| Compound | Case | Functional | Remark | Result |
|---|---|---|---|---|
| Ru(CH3C(O)CHC(CH2)O)(acac)(CO)2 adsorbed on Ru(10-11) | acac: acetylacetonate | r²SCAN+rVV10//rev-vdW-DF2 | the same calculation in rev-vdW-DF2 missed its lab check | formation energy (reference phases: Ru(s), CH₄(g), H₂O(g), H₂(g)) 10.59 eV |
| MeCp adsorbed on Rh(111) | - | optB88-vdW//rev-vdW-DF2 | the same calculation in rev-vdW-DF2 missed its lab check | energy of formation from CH₄(g) and H₂(g) 4.13 eV |
| Mo(CH₃C(CH₂)(CH₃)N)/Mo(321) | - | rev-vdW-DF2 | this method missed its lab check | formation energy (reference phases: Mo(s), CH₄(g), NH₃(g), H₂(g)) 1.55 eV |
| fluorine interstitial (F_i) in a-InGaZnO₄ quenched at a rate of 3 K/ps | site where it relaxes to a fluoride ion in charge state -1, F coordinated to two Ga atoms at 2.00 and 2.05 Å, EF at the CBM, relative to ½F₂ | HISS | a learned potential made the glass; not checked against measurements; one site in one model | E_form, charge state -1 -3.46 eV |
| Ir(hfac) adsorbed on Ir(211) | hfac: hexafluoroacetylacetonate | optB88-vdW//rev-vdW-DF2 | the same calculation in rev-vdW-DF2 missed its lab check | reaction energy of formation from solid iridium and the gases H₂O, CH₄, HF and H₂ 7.92 eV |